[DFT (r2SCAN)] GaIrMnV [I-4m2]: N(E_F) = 0.55 per eV per atom
[DFT (r2SCAN)] Pt3Co3Ti2 [Pmmm]: N(E_F) = 0.30 per eV per atom
[DFT (r2SCAN)] Cu4Pd3Zr2 [C2/m]: N(E_F) = 0.38 per eV per atom
[DFT (r2SCAN)] Pt2Sc5Te2 [Cmce]: N(E_F) = 0.61 per eV per atom
[DFT (r2SCAN)] Au2RhZr [I-4m2]: N(E_F) = 0.33 per eV per atom
[DFT (r2SCAN)] Ir3Ti5 [P63/mcm]: N(E_F) = 1.08 per eV per atom
[DFT (r2SCAN)] ZnLa3Si2 [Pnma]: N(E_F) = 0.47 per eV per atom
[DFT (r2SCAN)] Pd4Sr3Si2 [C2/m]: N(E_F) = 0.49 per eV per atom
[DFT (r2SCAN)] Ga2Pd5Ba [Immm]: N(E_F) = 0.27 per eV per atom
[DFT (r2SCAN)] Pd2Al [Pnma]: N(E_F) = 0.37 per eV per atom
[DFT (r2SCAN)] Ga3IrNi2 [P4/mmm]: N(E_F) = 0.35 per eV per atom
[DFT (r2SCAN)] FeNi3Ge [C2/c]: N(E_F) = 0.46 per eV per atom
[DFT (r2SCAN)] Au2PtPd3 [P4/mmm]: N(E_F) = 0.73 per eV per atom
[DFT (r2SCAN)] ZnPt6Ni8 [P-1]: N(E_F) = 0.89 per eV per atom
[DFT (r2SCAN)] Pd3La3Ge [Imm2]: N(E_F) = 0.53 per eV per atom
[DFT (r2SCAN)] SnZn2BaGe [I4mm]: N(E_F) = 0.18 per eV per atom
[DFT (r2SCAN)] Nb8Ta3 [C2/m]: N(E_F) = 1.35 per eV per atom
[r²SCAN+U] Co3YRa2O7 [P2/m]: N(E_F) = 0.067 per eV per atom
[DFT (r2SCAN)] Rh3La2Ca2 [R-3m]: N(E_F) = 0.46 per eV per atom
[DFT (r2SCAN)] Cu2Pt3Pd3 [Pmmm]: N(E_F) = 0.89 per eV per atom
[DFT (r2SCAN)] Ga4Au2Pd [C2/m]: N(E_F) = 0.26 per eV per atom
[DFT (r2SCAN)] LiSmSn2 [Cmcm]: N(E_F) = 0.27 per eV per atom
[DFT (r2SCAN)] Ti2MoTc3 [P4/mmm]: N(E_F) = 0.66 per eV per atom
[DFT (r2SCAN)] Al3Au2PdHf3 [P-62m]: N(E_F) = 0.27 per eV per atom
[DFT (r2SCAN)] spinel CuRh2S4 [Fd-3m]: N(E_F) = 0.75 per eV per atom
[DFT (r2SCAN)] Al4Ag4Sc3 [Immm]: N(E_F) = 0.51 per eV per atom
[DFT (r2SCAN)] Al2NiMg [Pnma]: N(E_F) = 0.22 per eV per atom
[r²SCAN+rVV10] Ag5PTe2Se4 [Amm2]: N(E_F) = 0.17 per eV per atom
[DFT (r2SCAN)] Fe5Zn2Ga [I4/mmm]: N(E_F) = 0.43 per eV per atom
[DFT (r2SCAN)] Cu7Mg6 [R-3m]: N(E_F) = 0.36 per eV per atom
[DFT (r2SCAN)] Pt2LaGe2 [P21/m]: N(E_F) = 0.49 per eV per atom
[DFT (r2SCAN)] Al2Ga2Ba [P4/nmm]: N(E_F) = 0.20 per eV per atom